DFT results

Task: estimate the r²SCAN result for KHgSb (P6_3/mmc).
Answer: lowest zone-centre optic mode frequency (negative when imaginary) 17.65 1/cm